Calculated properties

zincblende zinc monoselenide (space group No. 216), Ga-on-Zn substitution (GaZn), charge +1 by hybrid DFT (HSE06) => d(Ga–Se) for the 4 closest Se atoms 2.44 Å, radial force constant k_r between Ga and each of its 4 nearest Se neighbours 5.4 eV/Å²